{"compound": "LiZr2N3", "space_group": "R3m", "method": "r2SCAN meta-GGA", "density [g/cm³]": 5.17}
{"compound": "LuZnSi", "space_group": "I4_1md", "method": "r2SCAN meta-GGA", "shear modulus [GPa]": 65, "Young's modulus [GPa]": 160}
{"compound": "NaCaAlF6", "space_group": "P-6c2", "method": "HSE06 hybrid DFT", "calculated band gap [eV]": 9.22}
{"compound": "Tl2PtF6", "space_group": "P-3m1", "method": "r²SCAN+rVV10", "net magnetic moment [μB per atom]": 0.00}
{"compound": "CaB3C", "space_group": "P4/mbm", "method": "r2SCAN meta-GGA", "shear modulus [GPa]": 148, "Young's modulus [GPa]": 351}
{"compound": "AcAlSi2", "space_group": "P-3m1", "method": "r2SCAN meta-GGA", "density [g/cm³]": 5.53, "energy above competing phases [meV/atom]": -4, "cohesive energy [eV/atom]": 4.60, "states at Fermi level [per eV per atom]": 0.28}
{"compound": "Cs4Th3O8", "space_group": "R-3m", "method": "DFT (PBE)", "density [g/cm³]": 6.40, "energy above competing phases [meV/atom]": 146, "cohesive energy [eV/atom]": 5.69}
{"compound": "NaV2F5", "space_group": "Imm2", "method": "r²SCAN+U", "density [g/cm³]": 2.83, "energy above competing phases [meV/atom]": 220}
{"compound": "lanthanum sesquitelluride", "space_group": "R-3c", "method": "r²SCAN+D4", "net magnetic moment [μB per atom]": 0.00}
{"compound": "Ba2NiCoO5", "space_group": "I4_1md", "method": "r2SCAN meta-GGA", "density [g/cm³]": 5.54, "energy above competing phases [meV/atom]": 153, "cohesive energy [eV/atom]": 4.97}
{"compound": "EuHfSbO6", "space_group": "P312", "method": "r2SCAN meta-GGA", "calculated least direct gap [eV]": 0.68}
{"compound": "EuRhSi", "space_group": "P4/nmm", "method": "DFT (PBE)", "net magnetic moment [μB per atom]": 0.00}
{"compound": "NaAg2TaTe4", "space_group": "I-42m", "method": "r²SCAN+rVV10", "density [g/cm³]": 6.38, "energy above competing phases [meV/atom]": 30, "cohesive energy [eV/atom]": 3.62}
{"compound": "LaCuP", "space_group": "P-6m2", "method": "DFT-LDA", "net magnetic moment [μB per atom]": 0.00}
{"compound": "TlFeO2", "space_group": "Ima2", "system": "temperature: 800", "method": "PET-OMat", "mean linear thermal expansion from 300 K to 800 K in dynamics under a universal potential [10⁻⁶/K]": 26.5, "largest less least expansion among the cell's axes, from 300 K to 800 K, in dynamics under a universal potential [10⁻⁶/K]": 42.9}
{"compound": "Fe2OCl4", "space_group": "P2_1/m", "method": "r2SCAN meta-GGA", "net magnetic moment [μB per atom]": 0.00}
{"compound": "monoclinic aluminium niobate", "method": "r²SCANh", "formation energy [eV per atom]": -3.11}
{"compound": "KMoSe2", "space_group": "Cmmm", "method": "r2SCAN meta-GGA", "formation energy [eV per atom]": -0.77}
{"compound": "Li2YBiI6", "space_group": "P2_1/m", "method": "r²SCAN+D4", "density [g/cm³]": 4.57}
{"compound": "Rb2FeI4", "space_group": "P-1", "method": "r²SCAN+U", "net magnetic moment [μB per atom]": 0.00}
{"compound": "Lu5Os3Ir8B2", "space_group": "Amm2", "system": "no spin", "method": "r2SCAN meta-GGA", "density [g/cm³]": 17.37, "cohesive energy [eV/atom]": 7.14, "states at Fermi level [per eV per atom]": 0.624}
{"compound": "TiRh4Al3", "space_group": "I4/mmm", "method": "r2SCAN meta-GGA", "volume [Å³ per atom]": 13.6}
{"compound": "MnPd2F6", "space_group": "P4_2/mnm", "method": "r²SCAN+U", "formation energy [eV per atom]": -1.93}
{"compound": "La2MnO2Se2", "space_group": "Ibam", "method": "r2SCAN meta-GGA", "volume [Å³ per atom]": 21.5}